Simulation summary

spinel ZnSc2S4; r2SCAN; E_f -1.9 eV per atom
MoBO3 in P63/m; r2SCAN+U; E_f -2.2 eV per atom
Mg6B2N in No. 187; PBEsol; E_f -0.2 eV per atom
CsSb3O8 in No. 164; r2SCAN; E_f -1.5 eV per atom
B-type dysprosium oxide; r2SCAN; E_f -3.9 eV per atom; vs measured: Dy2O3 (Ia-3): formation enthalpy -1863.1 kJ/mol (298 K)
Ba3Al2Si3 in No. 63; vdW-DF3-opt2; E_f -0.4 eV per atom
iron(III) niobate (FeNbO4) in No. 14; r2SCAN+U; E_f -2.4 eV per atom
CaHg2 in No. 191; r2SCAN; E_f -0.5 eV per atom; vs measured: CaHg2 (phase not stated): formation enthalpy -169 kJ/mol (298 K, Knudsen effusion mass spectrometry)
Li2Ga3AsTe4 in No. 36; r2SCAN+rVV10; E_f -0.6 eV per atom
MgHfTe2IBr in No. 156; r2SCAN+D4; E_f -1.2 eV per atom
Mg2GeSe4 in No. 121; r2SCAN+rVV10; E_f -0.9 eV per atom
sulvanite-type Cu3NbTe4; r2SCAN; E_f -0.4 eV per atom